Be3SiB2 in Pn-3m / r²SCAN / ΔE_f: -0.02 eV/atom
barium tantalum oxide (Ba2TaO5) in P-1 / r²SCAN / ΔE_f: -3.02 eV/atom
beryllium nitride (Be3N2) in R-3c / r²SCAN / ΔE_f: -0.99 eV/atom [experiment: Be3N2 (Ia-3): formation enthalpy = -134.5 kcal/mol (298 K)]
bismuth iron palladium oxide (Bi2FePdO6) in P1 / r2SCAN+U+rVV10 / ΔE_f: -1.27 eV/atom